crystal & space group & functional & result \\
\hline
SrTi(BO$_3$)$_2$ & R$\bar{3}$ & HSE06 & formation energy -2.93 eV/atom \\
MgCdO2 & R-3m & HSE06 & greater of the two carriers' density-of-states masses in HSE06 9.53 mₑ \\